aluminum lanthanum silicon tantalum oxide glass (Al₀.₅La₀.₂₆Si₀.₁₄Ta₀.₁O₁.₆₇) | a learned potential | density 4.511 g/cm³ | number density 73.75 atoms/nm³ | mean coordination of the cations 5.193
amorphous Al89La11 oxynitride with 43% N | r2SCAN+rVV10 (remark: a learned potential made the glass) | density 3.619 g/cm³ | Young's modulus 170 GPa | mean coordination of the cations 4.47 | mean bond length 1.964 Å | formation energy -2.41 eV/atom
Se-Ge-Te glass (33 at.% Ge and 32 at.% Te, balance Se) | r2SCAN+rVV10 (remark: a learned potential made the glass) | density 4.738 g/cm³ | Young's modulus 18.8 GPa | mean coordination 2.68 | mean bond length 2.509 Å | formation energy -0.0786 eV/atom
amorphous Hf37La31Al25Zr7 oxide | r2SCAN+rVV10 (remark: a learned potential made the glass) | density 6.724 g/cm³ | Young's modulus 117 GPa | mean coordination of the cations 6.06 | mean bond length 2.196 Å | formation energy -3.64 eV/atom
IGTO glass (Sn:In:Ga = 47:27:26) | r2SCAN+rVV10 (remark: a learned potential made the glass) | density 6.371 g/cm³ | Young's modulus 118 GPa | mean coordination of the cations 5.52 | mean bond length 2.055 Å | formation energy -1.82 eV/atom
B-Ti-Zr glass (35 at.% Ti and 30 at.% Zr, balance B) | DFT-r2SCAN (remark: a learned potential made the glass) | density 5.335 g/cm³ | mean coordination 11.3 | mean bond length 2.745 Å | formation energy -0.292 eV/atom
W₄Ni glass | DFT-r2SCAN (remark: a learned potential made the glass) | density 17.37 g/cm³ | mean coordination 12.7 | mean bond length 2.806 Å | formation energy 0.327 eV/atom
amorphous Zr73Si20Ni7 | DFT-r2SCAN (remark: a learned potential made the glass) | density 6.226 g/cm³ | mean coordination 12.1 | mean bond length 3.079 Å | formation energy -0.357 eV/atom
amorphous Si63Al15Sr12Li10 oxide | r2SCAN+rVV10 (remark: a learned potential made the glass) | density 2.604 g/cm³ | Young's modulus 67.1 GPa | mean coordination of the cations 4.28 | mean bond length 1.858 Å | formation energy -3.04 eV/atom
Se-Te-Ge glass (36 at.% Te and 20 at.% Ge, balance Se) | r2SCAN+rVV10 (remark: a learned potential made the glass) | density 4.789 g/cm³ | Young's modulus 16.1 GPa | mean coordination 2.43 | mean bond length 2.511 Å | formation energy -0.0689 eV/atom
Hf₂₂.₄Al₉Zr₅.₁La₂.₈O₃₆.₄N₂₄.₃ glass | r2SCAN+rVV10 (remark: a learned potential made the glass) | density 7.685 g/cm³ | Young's modulus 138 GPa | mean coordination of the cations 5.53 | mean bond length 2.114 Å | formation energy -2.76 eV/atom
silicon zirconium aluminum strontium oxide glass (Si₀.₆₈Zr₀.₂Al₀.₀₇Sr₀.₀₅O₁.₉₁₅) | r2SCAN+rVV10 (remark: a learned potential made the glass) | density 3.004 g/cm³ | Young's modulus 75.8 GPa | mean coordination of the cations 4.54 | mean bond length 1.830 Å | formation energy -3.12 eV/atom
Si₂₅Al₈.₉Ca₆.₅O₃₉.₄N₂₀.₃ glass | r2SCAN+rVV10 (remark: a learned potential made the glass) | density 2.797 g/cm³ | Young's modulus 116 GPa | mean coordination of the cations 4.42 | mean bond length 1.888 Å | formation energy -2.40 eV/atom
Sb-S-Ga-Ge glass (30 at.% S, 17 at.% Ga and 10 at.% Ge, balance Sb) | r2SCAN+rVV10 (remark: a learned potential made the glass) | density 4.975 g/cm³ | Young's modulus 41.3 GPa | mean coordination 3.21 | mean bond length 2.588 Å | formation energy -0.225 eV/atom
amorphous Si39B31Al15Ti15 oxide | r2SCAN+rVV10 (remark: a learned potential made the glass) | density 2.415 g/cm³ | Young's modulus 54.9 GPa | mean coordination of the cations 3.85 | mean bond length 1.623 Å | formation energy -2.90 eV/atom
amorphous As18S82 | r2SCAN+rVV10 (remark: a learned potential made the glass) | density 2.443 g/cm³ | Young's modulus 10.7 GPa | mean coordination 2.17 | mean bond length 2.168 Å | formation energy 0.0216 eV/atom